Computed values

When VS2 (space group R3m) (uniaxial strain ε = -3.6% along [1-100]) is calculated with SCAN+rVV10, the calculated electronic band gap is 0.00 eV.